PBEsol on HSE06 geometries predicts that Sc at the Ga position paired with a Ga-site vacancy in GaN (gallium nitride) (charge 0, spin 3/2, about Cs symmetry, nucleus: Ga with 4 N at 1.92 to 1.94 Å, 3.9 Å from the atom with the most spin, mean of 2 alike) (remark: the isotropic part lacks core polarization) has a gallium-69 contact hyperfine constant of -27.1 MHz and a ⁶⁹Ga anisotropic hyperfine parameter b (A∥ = a + 2b) of -0.58 MHz.
PBEsol on HSE06 geometries predicts that Li at the Ga position paired with N at the O position in beta-gallium oxide [C2/m, No. 12] (charge 0, spin 1/2, on the O site with 3 Ga at a mean 1.91 Å and the Ga site with 6 O at a mean 2.00 Å, about C1 symmetry, nucleus: Ga with 3 O at 1.80 to 1.85 Å and 1 N at 1.94 Å, 1.94 Å from the atom with the most spin) (remark: the isotropic part lacks core polarization) has a gallium-69 contact hyperfine constant of -86.7 MHz and a ⁶⁹Ga anisotropic hyperfine parameter b (A∥ = a + 2b) of 3.52 MHz.
DFT-HSE06 predicts that antisite Ga on the As sublattice paired with antisite Ga on the As sublattice in GaAs (gallium arsenide) (charge -1, spin 1/2, about C1 symmetry, nucleus: Ga with 3 As at 2.45 to 2.53 Å and 1 Ga at 2.54 Å, 2.54 Å from the atom with the most spin) (remark: sensitive to the k-mesh; rough, as it's sensitive to the k-mesh; the isotropic part lacks core polarization) has a gallium-69 contact hyperfine constant of 107 MHz and a ⁶⁹Ga anisotropic hyperfine parameter b (A∥ = a + 2b) of 12.7 MHz.